DFT results

We ran DFT-PBE on the (110) zinc-blende AlP surface (d_slab = 7.7 Å) and found that its EA is 4.37 eV.
We ran PBE0@PBE on the (001) K3Cl2Br surface (Immm) (d_slab = 6.9 Å) and found that its IP is 6.87 eV.